DFT results

When Sr4As2BrI (space group R-3m) is calculated with AM05 (remark: doubtful: it includes the strain energy of another functional's geometry), the E_form is -1.51 eV per atom.
When MoCuNi2 (space group Pmm2, #25) is calculated with BLYP (remark: doubtful: it includes the strain energy of another functional's geometry), the E_form is 0.12 eV per atom.
When SrIrCoB2 (space group I-4m2, #119) is calculated with AM05 (remark: doubtful: it includes the strain energy of another functional's geometry), the E_form is -0.41 eV per atom.
We ran r2SCAN meta-GGA on FeRuRhGe (space group F-43m, #216) and found that its E_form is -0.32 eV per atom.
When La3AuGa2 (space group P4/mmm, #123) is calculated with r2SCAN+rVV10, the E_form is -0.68 eV per atom.
We ran DFT-LDA on CoCu8 (space group I4/mmm) (remark: doubtful: it includes the strain energy of another functional's geometry) and found that its E_form is 0.10 eV per atom.
When MgRh2ZnGa2 (space group P-3m1, #164) is calculated with HSE06 hybrid DFT, the E_form is -0.61 eV per atom.
We ran r2SCAN meta-GGA on BiSbNb2O8 (space group Cm, #8) and found that its E_form is -2.25 eV per atom.
We ran MACE-MPA-0 (machine-learned potential) on K4AuHCl2 (space group P2/m, #10) and found that its E_form is -1.11 eV per atom.
We ran DFT-LDA on B5N4P (space group I-4) and found that its E_form is -1.02 eV per atom.
We ran HSE06 hybrid DFT on KGaSiSeS3 (space group P1, #1) and found that its E_form is -0.91 eV per atom.
When Cu2ZnGa2Se5 (space group Cm) is calculated with MACE-MPA-0 (machine-learned potential), the E_form is -0.53 eV per atom.
We ran r2SCAN meta-GGA on TaRu5Al4 (space group P4/mmm, #123) and found that its E_form is -0.72 eV per atom.
We ran HSE06+D3(BJ) on Li2CS3 (space group P21/m, #11) and found that its E_form is -0.62 eV per atom.
We ran TPSS on TiAl2Si (space group I-4m2, #119) and found that its E_form is -0.44 eV per atom.
We ran LAK on Cu3Al (space group P63/mmc, #194) (remark: doubtful: it includes the strain energy of another functional's geometry) and found that its E_form is -0.16 eV per atom. When Cu3Al (phase not stated) is measured, the formation enthalpy is -16.8 kcal/mol, or -0.182 eV/atom (298 K).
When ZrSn (space group P4/mmm) is calculated with RPA@r2SCAN, the E_form is -0.47 eV per atom.
We ran DFT (PBEsol) on low-temperature orthorhombic sodium cyanide (space group Pmmn, #59) and found that its E_form is -0.15 eV per atom. When NaCN (III) is measured, the formation enthalpy is -21.46 kcal/mol.
We ran HSE06 hybrid DFT on ZrPdIn2 (space group P4/mmm, #123) (remark: doubtful: it includes the strain energy of another functional's geometry) and found that its E_form is -0.59 eV per atom.
When CsCaCO3F (space group P-6m2, #187) is calculated with SCAN+rVV10, the E_form is -2.64 eV per atom.
When InAlPAs (space group Pmm2, #25) is calculated with r2SCAN meta-GGA, the E_form is -0.52 eV per atom.
We ran DFT-LDA on Zn3Hg2Te5 (space group R3m, #160) and found that its E_form is -0.29 eV per atom.
We ran DFT (PBEsol) on Zr2CSi (space group P63/mmc, #194) and found that its E_form is -0.86 eV per atom.
We ran r2SCAN meta-GGA on TiCo5 (space group Cmmm, #65) (remark: doubtful) and found that its E_form is -0.13 eV per atom.